According to HISS, a slab model of the (010) surface of cadmium germanium nitride (film thickness ~14 Å, plane indexed on the ordered lattice, Mg replacing the outermost Cd atoms) has a calculated band gap of 3.03 eV. According to DFT-r2SCAN, Li3AcAsP (C2/m) has a calculated band gap of 1.00 eV. According to WC, PdPt3Te8 (R-3) has a calculated band gap of 0.00 eV. According to DFT-HSE06, a slab model of the (010) surface of ordered CaGa1.5Al0.5 (thickness: approx. 9 Å, indexing: ordered cell) has a calculated band gap of 0.00 eV. At the DFT-HSE06 level, the CaSn2(11-20) surface (R-3m) (11.1 Å thick film) shows a calculated band gap of 0.00 eV. At the r²SCAN+SOC level, the TaPt4(100) surface (I4/m) (12.5 Å thick film) shows a calculated band gap of 0.00 eV. At the DFT-HSE06 level, TiMoVO6 (P42nm) shows a calculated band gap of 0.00 eV. At the DFT-HSE06 level, TiAgCuAl (P4mm) shows a calculated band gap of 0.00 eV.